crystal	space group	theory	states at the Fermi level [per eV per atom]
Ca3Zn11	Immm	DFT (r2SCAN)	0.35